Calculated properties

[DFT (PBEsol)] Sc3AlSi2 (space group Immm): E_form = -0.7 eV/atom
[HSE06 hybrid DFT] PdPtH6 (space group R-3), (10-10) in-plane biaxial strain of -1.6%: volume = 9 Å³/atom
[SevenNet-0 (machine-learned potential)] Zr3Hf2AlC2 (space group P3m1): volume = 18 Å³/atom
[rVV10] Bi2Sb2S2Te3Se (space group Cm): E_form = -0.3 eV/atom
[MACE-MPA-0 (machine-learned potential)] GaB2Sb3 (space group Imm2): volume = 21 Å³/atom
[PET-MAD-S 1.6 (machine-learned potential)] KZnSH (space group R-3m): bulk modulus K = 36 GPa
[HSE06 hybrid DFT] Ag4CuAu3P4 (space group I-42m) (remark: without LO-TO splitting): highest-frequency Γ mode without LO–TO splitting = 307 cm⁻¹
[PET-OMat-S (machine-learned potential)] Hf2ZrIn9 (space group Fmmm): volume = 23 Å³/atom